HSEsol predicts that the Li_Zn–Si_Ga pair in ZnGaInO₄ in #10 (cation-ordered phase, lowest-total-energy configuration at each defect charge) (remark: not checked against measurements) has a transition level above valence band (+1/0) of 0.28 eV, a pressure coefficient of the transition level's height above the valence band (+1/0) of -21 meV/GPa and a pressure coefficient of the transition level's depth below the conduction band (+1/0) of 43 meV/GPa.
dielectric-dependent range-separated hybrid r2SCAN predicts that a single H atom adsorbed on a suspended 2H-MoSe₂ monolayer (remark: the same atoms are lower as another defect; such values missed their lab check) has a transition level above valence band (+1/0) of 1.11 eV, a transition level below conduction band (+1/0) of 1.32 eV, a transition level relative to the vacuum level (+1/0) of -4.87 eV, a transition level above valence band (0/-1) of 1.99 eV, a transition level below conduction band (0/-1) of 0.44 eV and a transition level relative to the vacuum level (0/-1) of -3.99 eV.